First-principles data

| compound | case | functional | result |
|---|---|---|---|
| gaseous WCl5(PMe3) | name: pentachloro(trimethylphosphine)tungsten | ωB97M-V//ωB97X-D3(BJ) | W 5d share of the orbital emptied by vertical ionization 63 %; Cl 3p share of the orbital emptied by vertical ionization 33 %; root-mean-square radius of the orbital emptied by vertical ionization 1.8 Å |
| gaseous W(CO)5 | name: pentacarbonyltungsten | ωB97M-V//ωB97X-D3(BJ) | W 5d share of the orbital emptied by vertical ionization 65 %; O 2p share of the orbital emptied by vertical ionization 21 %; C 2p share of the orbital emptied by vertical ionization 12 %; root-mean-square radius of the orbital emptied by vertical ionization 1.9 Å |
| gaseous WSF2 | name: difluorosulfidotungsten | ωB97M-V//ωB97X-D3(BJ) | W 5d share of the orbital emptied by vertical ionization 68 %; W 6s share of the orbital emptied by vertical ionization 28 %; root-mean-square radius of the orbital emptied by vertical ionization 1.4 Å |
| gaseous WCl5(OH2) | name: aquapentachlorotungsten | ωB97M-V//ωB97X-D3(BJ) | W 5d share of the orbital emptied by vertical ionization 61 %; Cl 3p share of the orbital emptied by vertical ionization 35 %; root-mean-square radius of the orbital emptied by vertical ionization 1.8 Å |
| gaseous WCl4(OH) | name: tetrachloro(hydroxo)tungsten | ωB97M-V//ωB97X-D3(BJ) | W 5d share of the orbital emptied by vertical ionization 61 %; Cl 3p share of the orbital emptied by vertical ionization 36 %; root-mean-square radius of the orbital emptied by vertical ionization 1.8 Å |
| gaseous WBr | name: tungsten monobromide | ωB97M-V//ωB97X-D3(BJ) | W 5d share of the orbital emptied by vertical ionization 76 %; Br 4p share of the orbital emptied by vertical ionization 20 %; root-mean-square radius of the orbital emptied by vertical ionization 1.6 Å |
| gaseous W(CO)5(NH3) | name: amminepentacarbonyltungsten | ωB97M-V//ωB97X-D3(BJ) | W 5d share of the orbital emptied by vertical ionization 63 %; O 2p share of the orbital emptied by vertical ionization 20 %; C 2p share of the orbital emptied by vertical ionization 14 %; root-mean-square radius of the orbital emptied by vertical ionization 1.9 Å |
| gaseous WCl3(NH2) | name: amidotrichlorotungsten | ωB97M-V//ωB97X-D3(BJ) | W 5d share of the orbital emptied by vertical ionization 62 %; Cl 3p share of the orbital emptied by vertical ionization 28 %; N 2p share of the orbital emptied by vertical ionization 6 %; root-mean-square radius of the orbital emptied by vertical ionization 1.7 Å |
| gaseous WCl5(SMe2) | name: pentachloro(dimethyl sulfide)tungsten | ωB97M-V//ωB97X-D3(BJ) | W 5d share of the orbital emptied by vertical ionization 63 %; Cl 3p share of the orbital emptied by vertical ionization 34 %; root-mean-square radius of the orbital emptied by vertical ionization 1.8 Å |
| gaseous W(C6H6)(CO)3 | name: (benzene)tricarbonyltungsten | ωB97M-V//ωB97X-D3(BJ) | W 5d share of the orbital emptied by vertical ionization 63 %; O 2p share of the orbital emptied by vertical ionization 18 %; C 2p share of the orbital emptied by vertical ionization 14 %; root-mean-square radius of the orbital emptied by vertical ionization 1.9 Å |